Calculated properties

Q: What does DFT (r2SCAN) give for LiSb₂ in P4/mbm, #127?
A: The width of the clear window above the lowest plasmon is 0.00 eV, the width of the hyperbolic range of photon energy is 0.00 eV, the chroma C* is 3, the lightness L* is 88, the redness a* is -1 and the yellowness b* is -3.

Task: estimate the DFT (r2SCAN) result for CaPt₃B₂ in P6/mmm, #191.
Answer: width of the clear window above the lowest plasmon 0.00 eV, width of the hyperbolic range of photon energy 0.00 eV, chroma C* 3, lightness L* 81, redness a* 3 and yellowness b* 2

Q: What does r2SCAN+rVV10 give for KNa₂Ni₂N₂ in P4/mbm, #127?
A: The width of the clear window above the lowest plasmon is 0.55 eV, the width of the hyperbolic range of photon energy is 3.18 eV, the chroma C* is 3, the lightness L* is 69, the redness a* is 2 and the yellowness b* is -3.

Q: What does DFT (r2SCAN) give for Na₂Sr₂Hg in I4/mmm, #139?
A: The width of the clear window above the lowest plasmon is 0.00 eV, the width of the hyperbolic range of photon energy is 0.00 eV, the chroma C* is 10, the lightness L* is 89, the redness a* is 1 and the yellowness b* is 10.